formula & space group & functional & E_form [eV/atom] & experiment \\
\hline
FeO & C2/m & DFT-r2SCAN & -1.26 & FeO (Fm-3m): formation enthalpy -272 kJ/mol \\